According to PET-OMat-S (machine-learned potential), Ga5PBi3Sb in Imm2 (remark: without LO-TO splitting) has a highest Γ-point phonon frequency of 275 1/cm.
According to GFN1-xTB (tight binding), NbTi5C6 in P-3m1 (-1.5% uniaxial strain along [0001]) (remark: without LO-TO splitting) has a highest Γ-point phonon frequency of 637 1/cm.
At the DFT-PBEsol level, Li3Ti3Ir3SnSi2 in Imm2 (+1.5% biaxial strain in the (100) plane) (remark: without LO-TO splitting) shows a highest Γ-point phonon frequency of 485 1/cm.
At the DFT-r2SCAN level, BaYO2Cl in P4mm (remark: without LO-TO splitting) shows a highest Γ-point phonon frequency of 435 1/cm.
According to DFT-HSE06, La4Pd3PtBi4 in P-43m (remark: without LO-TO splitting) has a highest Γ-point phonon frequency of 144 1/cm.
At the DFT-r2SCAN level, Bi6WO12 in R-3 (+1.5% shear strain between [1-100] and [11-20]) (remark: without LO-TO splitting) shows a highest Γ-point phonon frequency of 814 1/cm.
According to DFT-PBEsol, Pd4Cu3 in R3 (remark: without LO-TO splitting) has a highest Γ-point phonon frequency of 234 1/cm.
At the DFT-PBEsol level, Hf5Zn in P-62m (remark: without LO-TO splitting) shows a highest Γ-point phonon frequency of 150 1/cm.